With DFT (PBEsol), we obtain for BiSbTe3 (space group R3m) (at 6 GPa) a length of lattice vector a of 4.224 Å, a c lattice constant of 27.80 Å, a mass per unit volume of 8.273 g/cm^3, a mean nearest-neighbor separation of 3.046 Å, a shortest center-to-vertex distance in the Sb coordination polyhedron of 3.026 Å and a longest Sb bond length in the first coordination shell of 3.047 Å.
With r2SCAN meta-GGA, we obtain for TiMo3N4 (titanium molybdenum nitride) (space group P2/m) (+1.6% biaxial strain in the (001) plane) a length of lattice vector a of 5.012 Å, a b-axis length of 2.903 Å, a c lattice constant of 5.577 Å, a mass per unit volume of 8.017 g/cm^3, a mean nearest-neighbor separation of 2.163 Å and a shortest center-to-vertex distance in the Mo coordination polyhedron of 2.166 Å.
With DFT (PBEsol), we obtain for 15R-ZnS (space group R3m) (-2.4% uniaxial strain along [11-20]) a length of lattice vector a of 3.792 Å, a c lattice constant of 46.68 Å, a mass per unit volume of 4.248 g/cm^3, a mean nearest-neighbor separation of 2.309 Å, a shortest center-to-vertex distance in the S coordination polyhedron of 2.309 Å and a longest S bond length in the first coordination shell of 2.321 Å. In the lab, unstrained ZnS (15R, R3m) shows a = 3.82, c = 46.8 Å (hexagonal axes). In the lab, unstrained ZnS (phase not stated) shows a density of 4.08 g/cm³ (CVD material).
Calculations on C14 WFe2 with DFT (PBEsol) (remark: doubtful) yield a length of lattice vector a of 4.633 Å, a c lattice constant of 7.665 Å, a mass per unit volume of 13.78 g/cm^3, a mean nearest-neighbor separation of 2.424 Å, a shortest center-to-vertex distance in the W coordination polyhedron of 2.702 Å and a longest W bond length in the first coordination shell of 2.874 Å. When it is measured, a = 4.739, c = 7.716 Å (hexagonal).